CsHoMnCl₆ in P312 by r²SCAN+U+rVV10 -> electron effective mass 6.00 m_e
TlAuPSe₂S in C2/m by r²SCAN+rVV10 -> electron effective mass 0.32 m_e
RbCaCuH₄ in P2₁/m by r²SCAN -> electron effective mass 0.67 m_e
NaMn(CO₃)₂ in P1̄ by r²SCAN+U -> electron effective mass 17.00 m_e
Ca₂MgWN₄ in Pmn2₁ by r²SCAN -> electron effective mass 1.60 m_e
CsLaW2O8 in C2/c by r²SCAN -> electron effective mass 3.90 m_e
Ba₂PtSe in R3̄m by r²SCAN+rVV10 -> electron effective mass 0.37 m_e
C₈H₈F₆N₂O₄S₂ in Cc by r²SCAN+rVV10 -> electron effective mass 5.40 m_e
CuP₄Se₄I in Cmce by r²SCAN+rVV10 -> electron effective mass 1.60 m_e
RbCaZnF₆ in Imma by r²SCAN -> electron effective mass 8.90 m_e
Cs₅OBrCl₂ in Immm by r²SCAN+rVV10 -> electron effective mass 0.44 m_e
NaAu(IO₃)₄ in P2₁/c by r²SCAN -> electron effective mass 7.20 m_e